Calculated properties

TaS2 (space group R-3m)
functional: rVV10
density of electronic states g(E) within roughly 0.2 eV on either side of the Fermi level: 0.552 states/eV per atom
Fermi-surface average of vF: 4.842 10⁵ m/s